A neutral C vacancy (next to 1 Hf, 2 Nb and 3 Ta) in HfTa2NbC4 [C2/m] (32-atom cell, from the pure elements) was studied in r2SCAN, where its defect formation energy equals 0.77 eV.

A neutral missing O atom (next to 5 Mg and 1 Zn) in Mg5Zn2O7 [C2/m] (56-site supercell, all Δμ = 0 relative to the elemental phases) was studied in r2SCAN, where its defect formation energy equals 6.51 eV.

Within PBEsol, a neutral Zr-on-Ti antisite (site 2 of 2) in HfZrTi2O8 [I-4m2] (36-atom cell, from the pure elements) (remark: doubtful: it includes the strain energy of another functional's geometry) is found to have a defect formation energy of 0.17 eV.

A neutral native C interstitial in ordered Sn0.2Si0.8C [P3m1] (30-site supercell, all Δμ = 0 relative to the elemental phases) was studied in PBE (remark: doubtful: it includes the strain energy of another functional's geometry), where its defect formation energy equals 5.33 eV.

A neutral missing P atom (next to 3 B and 1 Ga) in Ga2Al2BP5 [Cm] (30-site supercell, all Δμ = 0 relative to the elemental phases) was studied in MACE-MPA-0+D3(BJ) (machine-learned potential), where its defect formation energy equals 1.36 eV.

Within PBE, a neutral missing O atom (site 4 of 4) in Hf2ZrTiO8 [Cmm2] (24-site supercell, all Δμ = 0 relative to the elemental phases) is found to have a defect formation energy of 6.23 eV.

Within r2SCAN+rVV10, a neutral Zr antisite on the vanadium site in C15 ZrV2 [Fd-3m] (V-rich environment, 24 atoms per supercell) is found to have a defect formation energy of 0.29 eV.

Within LAK, a neutral Hf antisite on the Si site (site 2 of 2) in HfZrSi2O8 [I-4m2] (36-site supercell, all Δμ = 0 relative to the elemental phases) (remark: doubtful: it includes the strain energy of another functional's geometry) is found to have a defect formation energy of 0.65 eV.

Within r2SCAN, a neutral missing Zr atom in β-zirconium nitride iodide (24-site supercell, all Δμ = 0 relative to the elemental phases) (remark: doubtful: it includes the strain energy of another functional's geometry) is found to have a defect formation energy of 10.28 eV.

Within r2SCAN+D3(BJ), a neutral native Mo interstitial in ordered W0.25Mo0.75S2 [Pmm2] (24-site supercell, all Δμ = 0 relative to the elemental phases) (remark: doubtful) is found to have a defect formation energy of 2.36 eV.

Within PBEsol, a neutral Cu vacancy in NaCu2 [Fd-3m] (48-atom cell, Cu-rich) is found to have a defect formation energy of 0.82 eV.

Within PBE, a neutral native P interstitial in ordered Al0.75Ga0.25P [P-43m] (32-site supercell, all Δμ = 0 relative to the elemental phases) is found to have a defect formation energy of 3.28 eV.